Calculations on GeS [P21/m] with r2SCAN+rVV10 yield a bulk modulus K of 34 GPa. In experiments on GeS (alpha-SnS type, Pnma), the bulk modulus is 40.7 GPa.

With G₀W₀@r2SCAN, we obtain for AgBe6Au11O24 [P-1] a theoretical Eg^QP (G₀W₀) of 2.49 eV.

Calculations on Ca3Al22N24 [P-3m1] with r2SCAN meta-GGA yield a mass per unit volume of 3.20 g/cm^3, an energy relative to competing phases of 130 meV per atom and an E_coh of 5.53 eV per atom.

Calculations on K2TaSe2 [P63/mmc] with r2SCAN+rVV10 yield a shear modulus μ of 10 GPa and an E-modulus of 27 GPa.

With HSE06 hybrid DFT, we obtain for PbCu12Be5Ge6Se24 [C2] an E_form of -0.45 eV per atom.

Calculations on ZnTe2 [P-421m] with r2SCAN+rVV10 yield a net magnetic moment μ of 0.00 Bohr magnetons per atom.

With r2SCAN meta-GGA, we obtain for YScSiS [Cmcm] an E_form of -1.59 eV per atom.

Calculations on the (001) face of Ta2Au6Al [C2/m] with r2SCAN meta-GGA yield a surface formation energy of 1.09 J m-2.

Calculations on FeRu3Al4 [Im-3m] with r2SCAN meta-GGA yield a mean formation energy of a set of vacancies of 0.99 eV.

Calculations on the (01-12) face of Mg2TiGeO6 [R3] with r2SCAN meta-GGA yield a surface formation energy of 1.39 J m-2.

With r2SCAN+U, we obtain for Mg2Ni2Ta2O9 [P3c1] a theoretical minimum direct band gap of 3.84 eV and a theoretical Eg^SOC of 3.75 eV.

Calculations on Ba8Bi3AsSe2 [P1] with r2SCAN meta-GGA yield a r2SCAN electronic dielectric constant of 8.61.